DFT results

[r2SCAN+rVV10] amorphous SiO2 with 1.4 × 10¹⁴ free OH groups/cm², etch step (*O)3Si(OH) + H2O(g) + H2O(g) → (*O)2Si(OH)2 + *OH + H2O(g) (H2O breaking the Si-O back bond, with a second H2O as the proton's relay), surface Si with pre-reaction bonds to O of 1.62, 1.63, 1.65 and 1.66 Å, of which the 1.66 Å one breaks, lateral cell area 1.45 nm² (remark: one patch of a glass that a learned potential made; one site of one small amorphous model; the surface is metastable, as it has a lower form): vacuum-aligned HOMO level of the starting slab = -8.00 eV, E_LUMO (slab, before reaction, vs. vacuum) = -2.21 eV, out-of-plane dipole change per cell at the transition state (relative to the surface before reaction, positive outwards) = 0.00 e Å
[r2SCAN+rVV10] hydrogen-passivated Si0.5Ge0.5(100)-2×1 surface with a single H bonded to every dimer atom, etch step Cl2(g) → Cl (on a further Ge) + Cl (on a further Si), with the surface's Si-Ge parted (the first reaction of Cl2 near the Ge-Si back bond of (*Ge)(*Si)(*SiH)GeH), at a site with one Ge that starts bonded to H at 1.54, Si at 2.40, Si at 2.46 and Ge at 2.44 Å, 1.22 nm² cell (remark: its k-points omit Γ, so the gap may be too wide; one random arrangement of the alloy): vacuum-aligned HOMO level of the starting slab = -5.06 eV, E_LUMO (slab, before reaction, vs. vacuum) = -3.38 eV